Calculated properties

crystal, space group, system, method, result
AgCo, R3̄m, -, PBEsol, net magnetic moment μ 0.86 μB per atom
ordered Mg₀.₂₅Zn₀.₇₅O, P3m1, +3% biaxial strain parallel to (0001), r2SCAN, hole effective mass (harmonic mean over directions) 0.989 m₀